{"formula": "a-InGaZnO4 (cooling rate 270 K/ps)", "case": "O atom (bonded to 1 In, 1 Ga and 2 Zn; 2.50 Å from the defect) at interstitial H (charge -1; as H on metal; nearest metals In at 1.8 Å, Zn at 2.1 Å, In at 2.8 Å, Ga at 3.1 Å and Zn at 3.3 Å)", "xc": "LAK on r2SCAN geometries", "remark": "such values missed their lab check; a learned potential made the glass; usually not the lowest form at this charge; includes a lasting rearrangement of the glass", "¹⁷O C_Q [MHz]": -3.59}